Formula	Space group	Case	Method	Remark	Result
amorphous InGaZnO_x (In/Ga/Zn molar ratio 3/1/1)	-	O atom (bonded to 4 In; 3.87 Å from the defect) at an O vacancy (charge +2; the missing O was bonded to 1 In and 2 Ga; nearest metals Ga at 2.1 Å, Ga at 2.2 Å, In at 2.8 Å, In at 3.4 Å and In at 3.5 Å)	r²SCAN	not checked against measurements; a learned potential made the glass; without the cell's charged background, about 0.2 eV higher per unit of positive charge; with the core hole its sign may differ	initial-state chemical shift of the O 1s binding energy from its mean in the defect-free film 0.11 eV; initial-state O 1s core-level binding energy shift relative to the same atom in the defect-free structure 0.12 eV
elementary step *SiH<sub>3</sub>N(CH<sub>3</sub>)<sub>2</sub> → *SiH<sub>2</sub>N(CH<sub>3</sub>)<sub>2</sub> + *H on Si-terminated C54-TiSi<sub>2</sub>(111) in the presence of 1.7 preadsorbed C<sub>6</sub>H<sub>6</sub> per nm²	-	surface cell area 1.82 nm²	r²SCAN+rVV10//rev-vdW-DF2	the same calculation in rev-vdW-DF2 missed its lab check on clean surfaces' barriers; the clean surface's cell may differ in width	change in transition-state energy from the clean surface, with both energies relative to the gas 0.12 eV
Ge(110), with one H on each top Ge atom	-	etch step (*Ge)(*GeH)GeI2 + HI(g) → (*Ge)GeI3 + *GeH2 (HI breaking the Ge-Ge chain bond; once the site has reacted with 1 HI), 1.36 nm² cell	r²SCAN+rVV10	other bonds change too; the saddle covers only a later part of the step; so low a frequency is only rough	lower limit for the imaginary reaction-coordinate frequency of the activated complex 121 cm-1
hydroxylated α-cristobalite SiO<sub>2</sub>(101) with 4.9 single silanols per nm²	-	reaction O-V(NMe2)3* + H2O → O-V(NMe2)2(OH)* + HNMe2 (co-reactant's ligand exchange; following O-H* + V(NMe2)4 → O-V(NMe2)3* + HNMe2; the grafted V is bonded to one O of the surface), 1.63 nm² surface cell	transition-state theory on HSE06-D3(BJ)//r²SCAN+rVV10	r2SCAN+rVV10 missed its lab check on barriers; the products lie above the transition state; the reference surface isn't in its lowest form; the reference surface relaxed to a lower form	log10(rate/s⁻¹) per free site from the gas at 1 Torr, 100 °C 2.7; log10(rate/s⁻¹) per free site from the gas at 1 Torr, 200 °C 2.3; log10(rate/s⁻¹) per free site from the gas at 1 Torr, 300 °C 2.1; log10(rate/s⁻¹) per free site from the gas at 1 Torr, 400 °C 1.9; log10 of the surface reaction rate constant in s⁻¹, starting from the adsorbed state, at 100 °C 7.7; log10 of the surface reaction rate constant in s⁻¹, starting from the adsorbed state, at 200 °C 8.6
zincblende CdTe	F-43m, no. 216	(In<sub>Cd</sub>–Cl<sub>Te</sub>) defect complex, charge state 0, C_3v symmetry	RPBE at r²SCAN's lattice	-	⟨d(Cl–Cd)⟩ (defect Cl, 3 neighbors, 64-site cell, 1 k-point) 2.786 angstrom
elementary step RuCl2(CO)3* + Zn* ⟶ RuCl(CO)3* + ZnCl* on Zn-precovered Ru(0001) at 15.7 Zn per nm²	-	1.59 nm² cell	r²SCAN+rVV10//rev-vdW-DF2	the same calculation in rev-vdW-DF2 missed its lab check on clean surfaces' barriers; the clean surface's cell may differ in width; the clean surface's value is doubtful; it binds differently on the clean surface	change in transition-state energy from the clean surface, with both energies relative to the gas 3.42 eV
monoclinic HfO2	P21/c	Mg on Hf's site next to interstitial Cu, charge 0, spin 1/2, about C1 symmetry, nucleus: O with 1 Cu at 1.95 Å and 3 Hf at 2.14 to 2.22 Å, 1.95 Å from the atom with the most spin	HSE06	-	spin-up minus spin-down p occupation in the atom's PAW sphere 0.069 electrons
hydroxylated α-Al2O3(1-102), with 4.1 terminal OH and 4.1 bridging OH per nm², after adsorbing 4.9 HCl per nm²	-	removal of one surface atom as H2O(g), 1.22 nm² surface cell	RPBE//r²SCAN+rVV10	not checked against measurements; an upper bound; the starting surface has a lower form	removal energy at the easiest site found, with any ligands taken from the surface 0.61 eV
cluster of 6 Au atoms on a single layer of 1T-SnS<sub>2</sub>	-	most stable cluster geometry obtained, surface reaction not included	PBEsol	the same calculation in r2SCAN+rVV10 missed its lab check	formation energy per atom with respect to bulk metal 1.09 eV; binding energy per atom relative to free atoms (positive = bound) 2.64 eV; reaction energy for dissociation into adsorbed fragments of 4 and 2 atoms 1.88 eV; reaction energy for dissociation into adsorbed fragments of 3 and 3 atoms 0.91 eV
single Ge adatom on clean GaAs(110)	-	-	transition-state theory on rev-vdW-DF2 with r²SCAN+rVV10's prefactor	the same calculation in r2SCAN+rVV10 missed its lab check on barriers	adatom hop rate per path along the second-easiest diffusion direction at 25 °C 0.00095 s⁻¹; adatom hop rate per path along the second-easiest diffusion direction at 100 °C 1.1 s⁻¹; adatom hop rate per path along the second-easiest diffusion direction at 250 °C 3700 s⁻¹; adatom hop rate per path along the second-easiest diffusion direction at 400 °C 330000 s⁻¹
C on O's site with added H near the interface of amorphous Al2O3 on bixbyite In2O3(001)	-	0.4 Å into the amorphous Al2O3 from interface 1	TASK	one site in one model; one charge is only metastable; the passivant doesn't stay bonded at the defect; includes a wider rearrangement of the stack; an unsure charge correction; its depth differs with its charge; the same calculation in HSE06 missed its lab check	E(+6/+5) − E<sub>V</sub> in bixbyite In<sub>2</sub>O<sub>3</sub> -0.12 eV
H2 adsorbed on Rh(111) precovered with 7.9 NH per nm²	-	1.01 nm² cell	rev-vdW-DF2	-	total net Bader charge summed over the adsorbate atoms -0.02 e; change in work function due to adsorption 0.04 eV; largest harmonic frequency of the adsorbed species 4190 cm-1
reaction Ni(tmeda)Cl* + AlH(CH3)2Cl* → NiH(tmeda)Cl* + Al(CH3)2Cl* on Al-terminated NiAl(100)	-	tmeda: tetramethylethylenediamine	harmonic transition-state theory on r²SCAN+rVV10//rev-vdW-DF2	the same calculation in rev-vdW-DF2 missed its lab check on barriers; a bond is so stretched that an adsorbate may be little more than its pieces; the barrier may be far too high, as the path may not begin at the reactant's lowest pose; no saddle, as the path falls straight to the products	log10(k<sub>f</sub>/s⁻¹) at 200 °C, per site at unit coverages 9.3; log10(k<sub>f</sub>/s⁻¹) at 300 °C, per site at unit coverages 9.7; log10(k<sub>f</sub>/s⁻¹) at 400 °C, per site at unit coverages 10.0
bare θ-TaN(0001), ending in Ta	-	Mo atom (in ClMo; bonded to Cl, and to 3 Ta of the surface) of reacted MoO2Cl2 (split into ClMo (on Ta), 2 × O (on Ta) and Cl (on Ta)), surface coverage 1.12 nm⁻²	r²SCAN ΔSCF on r²SCAN+rVV10 geometries	its lab check passed, but had no case like this; the surface is metastable, as it has a lower form; its calibration, in a metal, may not carry over; other products may be lower; less sure for a transition metal in a compound	BE(Mo 3d5/2) relative to the Fermi edge with single-line experimental calibration 227.06 eV
a single Sn adatom at a close-packed step of Pt(100)	-	-	transition-state theory on RPBE with r²SCAN+rVV10's prefactor	the same calculation in r2SCAN+rVV10 missed its lab check on barriers	rate constant k(25 °C) per path for hops along the step's lower edge 290000 s⁻¹; rate constant k(100 °C) per path for hops along the step's lower edge 7.5e+06 s⁻¹; rate constant k(250 °C) per path for hops along the step's lower edge 3e+08 s⁻¹; rate constant k(400 °C) per path for hops along the step's lower edge 2.3e+09 s⁻¹
amorphous InGaZnO_x (In/Ga/Zn molar ratio 2/3/1)	-	O atom (bonded to 1 In and 2 Ga at 1.86 to 2.11 Å), defect-free quenched configuration #3	HSE06 on r²SCAN geometries	such values missed their lab check; a learned potential made the glass	¹⁷O quadrupole coupling constant (C_Q) 6.13 MHz
splitting of surface-bound CH<sub>3</sub>OH into surface-bound CH<sub>3</sub>O and one hydrogen adatom on iridium (211) precovered with methylcyclopentadienyl at an areal density of 1.6 nm⁻²	-	surface cell area 1.82 nm²	harmonic transition-state theory on RPBE//rev-vdW-DF2	-	log10(k<sub>f</sub>/s⁻¹) at 200 °C 9.9; log10(k<sub>f</sub>/s⁻¹) at 300 °C 10.4; log10(k<sub>f</sub>/s⁻¹) at 400 °C 10.8; log10 of the reverse rate constant in s⁻¹ at 300 °C, per site at unit coverages 3.9
dangling-bond center Ga2In≡As• with added Cl near the interface of Al<sub>2</sub>O<sub>3</sub>-capped In<sub>0.5</sub>Ga<sub>0.5</sub>As(110)	-	interface 2: lower (110) face of In<sub>0.5</sub>Ga<sub>0.5</sub>As abutting Al<sub>2</sub>O<sub>3</sub>, 1.0 Å into In<sub>0.5</sub>Ga<sub>0.5</sub>As	HSE06	one site in one model; the passivant also bonds to other atoms	total spin magnetization in charge state 0 0.00 Bohr magnetons; nearest-neighbor distance of the Cl atom, to As, charge state 0 2.239 angstrom; q<sub>IAO</sub>(Cl), charge state 0 -0.04 e
reaction SiH2I2* → SiHI2* + H* on Si-terminated MnP-type RhSi(011) (axes b < a < c) precovered with 4.4 CH2CHCH2 per nm²	-	surface cell area 1.58 nm²	harmonic transition-state theory on rev-vdW-DF2	this method missed its lab check on clean surfaces' barriers; the layer rearranges into a higher form than its reference, and a lower one may exist; the barrier may be too low, as DFT didn't follow the whole path	log10 of the reverse rate constant in s⁻¹ at 300 °C, per site at unit coverages -2.3
the reaction CH3CH2I* → CH3CHI* + H* on Mo(110) precovered with 2.7 CH2CHCH2 per nm²	-	1.12 nm² cell	harmonic transition-state theory on RPBE//rev-vdW-DF2	the barrier may be too high, as the path starts above the reactants' lowest state; any barrier to entering the layer is left out; may be too fast, as any rise to the separated fragments isn't counted; a reactant or product has no intact minimum; further bonds break past the saddle	log10(s<sub>r</sub>) at 300 °C, with s<sub>r</sub> the reactive sticking coefficient without blocking by the layer -12.6
amorphous InGaZnO_x (In/Ga/Zn molar ratio 10/1/1)	-	Ga atom (neighbours O at 1.85, 1.89 and 1.92 Å; H at 1.56 Å; nearest metal In at 3.05 Å; 1.56 Å from the defect) at an O vacancy holding one H (charge 0; as H on metal; the missing O was bonded to 2 In and 1 Ga; nearest metals In at 2.1 Å, Ga at 2.2 Å, In at 2.4 Å, Zn at 3.8 Å and In at 3.9 Å)	HSE06 on r²SCAN geometries	a learned potential made the glass; it may ionize in a larger cell; this form is never the stable one in HSE06	s-channel spin population in the atom's projector augmented-wave sphere 0.005 electrons; on-site p spin magnetisation within the PAW radius 0.007 electrons; l = 2 spin population in the atom's PAW augmentation sphere 0.003 electrons
anatase TiO2	I41/amd	Mn on Ti's site, charge -1, spin 2, about D2d symmetry, nucleus: Ti with 6 O at 1.92 to 2.02 Å, 3.02 Å from the atom with the most spin, mean of 4 alike	PBEsol on HSE06 geometries	hardly checked against measurements for such a metal	⁴⁷Ti isotropic hyperfine coupling constant -0.87 MHz; ⁴⁷Ti anisotropic hyperfine coupling b (A∥ = a + 2b) -0.23 MHz
As-vacancy defect near the interface of pseudomorphically strained Al<sub>0.25</sub>Ga<sub>0.75</sub>As on GaAs(001)	-	9.2 Å into the GaAs from interface 1, site bonded to 4 Ga	HSE06	one site in one model; the defect moves or rebonds away from this site	total spin magnetization in charge state -3 0.00 Bohr magnetons; shortest Ga–Ga internuclear distance across the vacancy with defect charge q = -3 2.41 angstrom
non-crystalline In-Zn oxide of metal composition In:Zn = 1:5	-	Zn atom (neighbours O at 1.94, 1.95, 1.98 and 2.08 Å; nearest metal Zn at 2.69 Å), defect-free quenched configuration #3	HSE06 ΔSCF on r²SCAN geometries	not checked against measurements; a learned potential made the glass	Zn 2p chemical shift in binding energy, referenced to the average of all Zn sites in the defect-free film 0.15 eV